At the r2SCAN level, Ce3Sb2N2 (C2/m) shows a closest Ce–N contact distance of 2.27 Å and a closest Ce–Sb contact distance of 3.10 Å.
At the r2SCAN level, MnPtAl intermetallic (P63/mmc) shows a closest Pt–Al contact distance of 2.50 Å and a closest Mn–Mn contact distance of 2.75 Å.
According to r2SCAN, Ti5NiPd4 (P4/mmm) has a closest Ti–Ni contact distance of 2.60 Å and a closest Ti–Pd contact distance of 2.78 Å.
According to r2SCAN, Ti3Pt3Zn2 intermetallic (Immm) has a closest Pt–Zn contact distance of 2.66 Å, a closest Ti–Pt contact distance of 2.72 Å and a closest Ti–Ti contact distance of 2.73 Å.